crystal; space group; theory; static powder SHG coefficient [pm/V]; static SHG coefficient d for parallel polarizations in the optimal direction [pm/V]
cubic BaGaH₅; #216; r²SCAN, static, by perturbation theory; 1.35; 1.84
rhombohedral BiAlO₃; -; r²SCAN, static, by perturbation theory; 9.97; 14.09
KNbO2(OH)2; Ama2; r²SCAN, static, by perturbation theory; 5.89; 12.70
LiSb3O4Br2; P1; r²SCAN, static, by perturbation theory; 7.83; 14.62